Calculated properties

Within PET-MAD-S 1.6 (machine-learned potential), Pt4S2SbSe5 [P3m1] (far pair) (remark: doubtful: it includes the strain energy of another functional's geometry) is found to have a defect pairing energy (negative when pairing is favourable) of -0.245 eV.